Calculated properties

| Formula | Case | Functional | Remark | C_Q(¹⁷O) [MHz] | Asymmetry ηQ of the quadrupole coupling tensor |
|---|---|---|---|---|---|
| amorphous InGaZnO4 (cooled at 270 K/ps) | O atom (bonded to 4 In; to 4 In and 1 Zn without the defect; 3.49 Å from the defect) at interstitial H (charge -1; as H on metal; nearest metals Zn at 1.6 Å, Zn at 1.8 Å, In at 2.7 Å, Zn at 3.2 Å and Zn at 3.6 Å) | r²SCAN | such values missed their lab check; a learned potential made the glass; the structure isn't a minimum in HSE06; usually not the lowest form at this charge | 5.98 | 0.21 |